Calculated properties

- BaSrMg (Imma): PET-MAD-S 1.6 (machine-learned potential) ΔEf 0.0 eV per atom
- ordered In₀.₅Ga₀.₂₅Al₀.₂₅P (R3m): PBEsol+D3 ΔEf -0.3 eV per atom
- Zr4CO3 (P2/m): WC ΔEf -2.3 eV per atom
- lead tin telluride (Pb₄SnTe₅) (C2/m): PET-MAD-S 1.6 (machine-learned potential) ΔEf -0.5 eV per atom
- GeSbTe₃ (R3̄): LDA ΔEf -0.1 eV per atom
- ordered In₂Si₀.₅Ge₁.₅O₇ (P1): MACE-MPA-0+D3(BJ) (machine-learned potential) ΔEf -2.0 eV per atom
- Cu2SnSiS4 (I-42m): r2SCAN ΔEf -0.5 eV per atom
- ordered TaGe₀.₅Si₁.₅ (P4mm): r2SCAN ΔEf -0.3 eV per atom
- ordered GeS₁.₇₅Te₀.₂₅ (Pm): rVV10 ΔEf -0.2 eV per atom
- LiLaTe2 (P-3m1): AM05 ΔEf -1.3 eV per atom
- titanium tantalum antimonide (TiTaSb) (I4/mmm): MS2 (remark: doubtful: it includes the strain energy of another functional's geometry) ΔEf -0.4 eV per atom
- GaIn₂SeTe₂ (P3̄m1): r2SCAN+SOC ΔEf -0.4 eV per atom
- La2Sn2S3OCl2 (Pm): HSE06 ΔEf -1.8 eV per atom
- Ta3Ge4Si2 (C222): AM05 ΔEf -0.4 eV per atom
- ScZr2 (I4/mmm): HSE06 (remark: doubtful: it includes the strain energy of another functional's geometry) ΔEf 0.1 eV per atom
- BrCl₃PbSr (Pmm2): r2SCAN ΔEf -2.0 eV per atom
- Ti-Mo-Pd-Al compound Ti₃Mo₃PdAl (R3): HSE06 ΔEf -0.3 eV per atom
- CPSb₂Ti₄ (P3̄m1): PBEsol ΔEf -0.8 eV per atom
- ordered Cs₂NaP₀.₅As₀.₅ (P6̄m2): HSE06 (remark: doubtful: it relaxed to a cell whose proportions differ from the given one's by over 8%) ΔEf -0.3 eV per atom
- BaCaLaNbO6 (I-4): BEEF-vdW ΔEf -3.1 eV per atom
- ordered AlTeBr₀.₂₅Cl₀.₂₅I₀.₅ (P1): SG4 (remark: doubtful: it includes the strain energy of another functional's geometry) ΔEf -0.6 eV per atom
- Hf-Co-Al-In compound Hf₃Co₆AlIn₂ (Immm): r2SCAN ΔEf -0.4 eV per atom
- Rb3AuI2 (I4/mmm): MS1 ΔEf -1.2 eV per atom
- CsK₂O₄Sb (I4̄): r2SCAN ΔEf -1.7 eV per atom